formula	case	method	remark	result
surface-bound CH$_{3}$NCH$_{2}$ on silicon-terminated Mo$_{3}$Si(110)	-	RPBE//rev-vdW-DF2	the same calculation in rev-vdW-DF2 missed its lab check on binding energies	harmonic Gibbs free energy of adsorption at 10 Pa and 200 °C 0.71 eV; harmonic Gibbs free energy of adsorption at 10 Pa and 300 °C 0.99 eV; harmonic Gibbs free energy of adsorption at 10 Pa and 400 °C 1.27 eV
cubic BN	H at the N position, net charge +1, 1 unpaired e⁻, 1E20 defects/cc, free-carrier scattering omitted	PBEsol (partly with r²SCAN force constants) + T-matrix and Boltzmann transport	the same calculation in r2SCAN missed its lab check on dopants that give free carriers; leaves out scattering by the defect's spin or reorientation; from a small supercell, whose images affect the defect strongly	mean phonon-defect scattering rate τ⁻¹ at 3 THz from the mass perturbation V$_{M}$ alone 0.024 ns⁻¹; mean phonon-defect scattering rate τ⁻¹ at 4 THz from the mass perturbation V$_{M}$ alone 0.074 ns⁻¹; mean phonon-defect scattering rate τ⁻¹ at 6 THz from the mass perturbation V$_{M}$ alone 0.36 ns⁻¹; mean phonon-defect scattering rate τ⁻¹ at 8 THz from the mass perturbation V$_{M}$ alone 1.1 ns⁻¹; mean phonon-defect scattering rate τ⁻¹ at 12 THz from the mass perturbation V$_{M}$ alone 4.9 ns⁻¹; mean phonon-defect scattering rate τ⁻¹ at 16 THz from the mass perturbation V$_{M}$ alone 18 ns⁻¹